First-principles data

Q: What does r2SCAN+rVV10 give for triclinic C14H8AgN3O3 [P-1]?
A: The N 2p PDOS per atom integrated over occupied states is 3.0, the barycentre of the filled part of the N 2p band referenced to the valence band edge Ev is -5.71 eV, the H 1s PDOS per atom integrated over occupied states is 0.7 and the barycentre of the filled part of the H 1s band referenced to the valence band edge Ev is -6.41 eV.

Task: estimate the r2SCAN+rVV10 result for triclinic C12H7ClFN3 [P-1].
Answer: C 2p PDOS per atom integrated over occupied states 2.7, barycentre of the filled part of the C 2p band referenced to the valence band edge Ev -5.32 eV, H 1s PDOS per atom integrated over occupied states 0.7, barycentre of the filled part of the H 1s band referenced to the valence band edge Ev -6.43 eV, N 2p PDOS per atom integrated over occupied states 3.4 and barycentre of the filled part of the N 2p band referenced to the valence band edge Ev -4.98 eV